DFT results

We ran RPBE on r2SCAN geometries on 1/3[2$\bar{1}$$\bar{1}$0](0001) slip in Ti (titanium) (P6$_{3}$/mmc) (remark: not checked against measurements) and found that its unstable stacking-fault energy, relaxed only along the normal is 470 mJ/m².